Simulation summary

Task: estimate the r²SCAN+rVV10 result for a gain peak (mostly the B-O stretch of O bonded to B and Si) in the infrared difference spectrum (after less before, reacting groups only, field normal to the surface, 20 cm-1 line width) of the step B-O-H* + HfCl4 → B-O-HfCl3* + HCl (earlier: BCl3 binds at O-H and loses Cl as HCl, then H2O replaces the grafted group's Cl with OH, releasing HCl (twice)) on α-cristobalite SiO<sub>2</sub>(101) with a single-silanol density of 4.9 nm⁻² (1.6 nm² cell) (remark: such values missed their lab check in r2SCAN+rVV10; the product may have lower forms).
Answer: harmonic wavenumber 1466 cm-1

Task: estimate the r²SCAN+rVV10 result for a loss peak (mostly the antisymmetric C-H stretch of CH3 bonded to C) in the infrared difference spectrum (after less before, reacting groups only, field normal to the surface, 20 cm-1 line width) of the step O-SiH2(NHtBu)* + H2O → O-SiH2(OH)* + tBuNH2 (earlier: SiH2(NHtBu)2 binds at O-H and loses NHtBu as tBuNH2) on amorphous InGaZnO4 with 6.9 OH per nm² (1.2 nm² cell) (remark: such values missed their lab check in r2SCAN+rVV10; one small patch, and a learned potential made the glass; the product may have lower forms).
Answer: harmonic wavenumber 3064 cm-1

Task: estimate the r²SCAN+rVV10 result for a loss peak (mostly the scissor of NH2 bonded to Si) in the infrared difference spectrum (after less before, reacting groups only, field normal to the surface, 20 cm-1 line width) of the step N-H* + Si(nPr)(OMe)3 → N-Si(nPr)(OMe)2* + MeOH on β-Si3N4(0001) with 6.0 NH2 and 6.0 NH per nm² (1.5 nm² cell) (remark: such values missed their lab check in r2SCAN+rVV10; the product may have lower forms).
Answer: harmonic wavenumber 1533 cm-1